Simulation summary

With DFT (r2SCAN), we obtain for InCuO in Pc a formation energy of -0.98 eV/atom.
With DFT (r2SCAN), we obtain for CoMgGe in P4/nmm a formation energy of -0.21 eV/atom.
With DFT (r2SCAN), we obtain for Cu4TaO4 in P1 a formation energy of -1.41 eV/atom.
With DFT (r2SCAN), we obtain for ZrAu₂PtO₅ in C2 a formation energy of -1.33 eV/atom.
Calculations on Mo₂Cu₂O₅ in Pmma with r2SCAN+rVV10 yield a formation energy of -1.59 eV/atom.
Calculations on ZrCa₂O₃ in P6₃/mmc with r2SCAN+rVV10 yield a formation energy of -3.11 eV/atom.
Calculations on CoCuB₂O₅ in P-1 with r2SCAN+U yield a formation energy of -1.92 eV/atom.
With DFT (r2SCAN), we obtain for PdCuAgO₂ in C2/m a formation energy of -0.37 eV/atom.
Calculations on Sc₂GeSe₅ in C2/m with r2SCAN+rVV10 yield a formation energy of -1.32 eV/atom.
Calculations on Sr₂Li₃NaS₄ in P3m1 with r2SCAN+rVV10 yield a formation energy of -1.83 eV/atom.
Calculations on LiH in F-43m with HSEsol yield a formation energy of -0.42 eV/atom. Experiment gives LiH (Fm-3m) a formation enthalpy of -91.23 kJ/mol.
Calculations on ZnCuMnP₂ in C2/m with r2SCAN+rVV10 yield a formation energy of -0.27 eV/atom.
With DFT (r2SCAN), we obtain for La4Zn5P in P2/m a formation energy of -0.63 eV/atom.
Calculations on YCoTi2N4 in P21/m with DFT (r2SCAN) yield a formation energy of -1.48 eV/atom.
Calculations on Ti₅Sc₃N₈ in R-3m with DFT (r2SCAN) yield a formation energy of -2.03 eV/atom.
Calculations on HfAuBiTe₄ in P-3m1 with r2SCAN+rVV10 yield a formation energy of -0.43 eV/atom.